La2CuO4 (Cmce)
functional: DFT-PBEsol
near-Fermi-level density of states (DOS, window half-width ≈ 0.4 eV): 0.153 states/eV per atom

intermetallic Fe4ZnGa (110) surface (C2/m), 3.5 Å film
functional: DFT-HSE06
calculated band gap E_g: 0.0 eV

ScNi2Al2 (P4/nmm), (100) surface, 3.8 Å film
functional: r2SCAN-L
remark: doubtful: it includes the strain energy of another functional's geometry
γ_surf: 1.5 J/m²

chromium dinitride (11-20) surface (P-6m2), 9.4 Å film
functional: DFT-PBEsol
total magnetic moment per atom: 0.2 μB/atom

HfSn3S8 (hafnium tin sulfide) (Pm)
functional: HSE06+D3(BJ)
calculated maximum gap around the Fermi energy: 1.101 eV
calculated energy gap between occupied and unoccupied states: 1.101 eV

intermetallic Ta2Pd (100) surface (Fmmm), 12.7 Å film
functional: r2SCAN+SOC
work function φ: 4.0 eV

alpha′-CoFe, silver atom occupying an iron lattice site, 1 in 16
functional: DFT-r2SCAN
substitution energy E_sub: 1.8 eV

Sn3Ge5Se3Te5 (Pm), neutral Te vacancy (site 5 of 5), 32-atom cell
functional: DFT-HSE06
calculated energy gap between occupied and unoccupied states: 0.000 eV

intermetallic TiRh2Ni (P4/mmm), neutral missing nickel atom, 32-atom cell
functional: DFT-r2SCAN
near-Fermi-level density of states (DOS, window half-width ≈ 0.4 eV): 0.909 states/eV per atom

Hf2VCN2 (11-20) surface (P3m1), 6.3 Å film
functional: DFT-HSE06
remark: doubtful: it includes the strain energy of another functional's geometry
γ_surf: 3.0 J/m²

LuNiAl2 (Cmcm), (110) surface, 11.1 Å film
functional: DFT (LDA)
work function φ: 4.7 eV

Cs2MnF5 (cesium manganese fluoride) (P4/mmm), cobalt atom occupying a manganese lattice site, 1 in 4
functional: PBEsol+U
remark: not the ground state
total magnetic moment per cell: 14 μ_B
highest spin magnetic moment among all atomic sites: 3.408 μ_B

Ta6PdRhPt4 (I4/mmm)
functional: MS0
near-Fermi-level density of states (DOS, window half-width ≈ 0.4 eV): 0.557 states/eV per atom

TiMoGe4 (F222), (110) surface, 6.4 Å film
functional: DFT-r2SCAN
remark: doubtful
near-Fermi-level density of states (DOS, window half-width ≈ 0.2 eV): 0.474 states/eV per atom

BaSrCo3O5 (Imm2)
functional: rigid-ion Morse (force field)
remark: doubtful: it relaxed to a cell whose proportions differ from the given one's by over 8%
K_0: 96 GPa

intermetallic ZrTa8Nb2 (001) surface (C2/m), 14.3 Å film
functional: DFT-r2SCAN
γ_surf: 2.6 J/m²